Simulation summary

compound; space group; system; theory; result
NbCo6Ge3Si3; P6mm; +1.5% shear strain between [0001] and [1-100]; MACE-MPA-0 (machine-learned potential); "strain energy Es 0.590 meV/atom; stress in shear 1.015 GPa"
Lu2AsPO8; #119; (100) biaxial strain, ε∥ = +1.6%, ε⊥ = 0; SevenNet-0+D3(BJ) (machine-learned potential); "strain energy Es 7.403 meV/atom; average in-plane stress (tensile positive) 5.909 GPa"
ZnCd2Hg3S3Te3; #8; (001)-plane biaxial strain: +1%; DFT-LDA; "strain energy Es 1.632 meV/atom; average in-plane stress (tensile positive) 0.931 GPa"
Co2Al5; P63/mmc; +1.5% biaxial strain in the (0001) plane; PET-OMAD-S (machine-learned potential); "strain energy Es 4.827 meV/atom; average in-plane stress (tensile positive) 3.727 GPa"
GaAl7; #65; uniaxial strain ∥ [010]: -1%; MACE-MPA-0 (machine-learned potential); "strain energy Es 0.357 meV/atom; longitudinal stress in uniaxial tension (+) or compression (−) -0.691 GPa"
wurtzite BN; -; uniaxial strain ∥ [1-100]: +2%; DFT-LDA; "strain energy Es 6.559 meV/atom; longitudinal stress in uniaxial tension (+) or compression (−) 18.37 GPa"
WMoO6; Fm-3m; -1.2% biaxial strain in the (001) plane; DFT (PBEsol); "strain energy Es 6.473 meV/atom; average in-plane stress (tensile positive) -8.023 GPa"
RuCo2Si6; P-3m1; +3% uniaxial strain along [0001], other dimensions held; MACE-MPA-0 (machine-learned potential); "strain energy Es 9.005 meV/atom; longitudinal stress in uniaxial tension (+) or compression (−) 6.901 GPa"